Simulation summary

At the r²SCAN + T-matrix and Boltzmann transport level, a Na interstitial in bixbyite In<sub>2</sub>O<sub>3</sub> ([defect] = 1×10²⁰ cm⁻³, q = +1, ignoring scattering from mobile carriers) (remark: this method missed its lab check on dopants that give free carriers; the defect's scattering is probably a little low) shows a lattice thermal conductivity at 300 K (with only the defect's force-constant change, as if it had no mass) of 12.3 W/(m K).

According to PBEsol on HSE06 geometries, an O vacancy (charge 0; 0.2 Å into the amorphous InGa3Zn2O8 from the interface; nearest its centre are Ga at 1.4 Å, Zn at 1.9 Å and O at 2.0 Å) in a stack of amorphous Al2O3 on amorphous InGa3Zn2O8 (remark: atoms' shifts narrowly missed their lab check; one small model of the interface) has an initial-state Ga 2p binding-energy shift caused by the defect (one atom 1.4 Å from the defect's centre) of -0.21 eV, an initial-state Zn 2p binding-energy shift caused by the defect (one atom 1.9 Å from the defect's centre) of 0.40 eV, an initial-state O 1s binding-energy shift caused by the defect (one atom 2.0 Å from the defect's centre) of -0.51 eV, an initial-state Al 2p binding-energy shift caused by the defect (one atom 2.2 Å from the defect's centre) of -0.09 eV, an initial-state O 1s binding-energy shift caused by the defect (one atom 2.7 Å from the defect's centre, the 3rd highest in value of 3 sorts there) of -0.41 eV and an initial-state O 1s binding-energy shift caused by the defect (one atom 2.7 Å from the defect's centre, the 2nd highest in value of 3 sorts there) of 0.19 eV.